Computed values

Q: What does CHGNet 0.3.0 (machine-learned potential) give for scandium aluminum nitride (ScAlN2) (space group P4/mmm)?
A: The V/N is 10.2 Å3/atom.

Q: What does PET-OMAD-S (machine-learned potential) give for strontium gallium tin hydride (SrGaSnH) (space group P3m1) (remark: without LO-TO splitting)?
A: The highest phonon wavenumber at q = 0 (without LO–TO splitting) is 1172 cm^-1.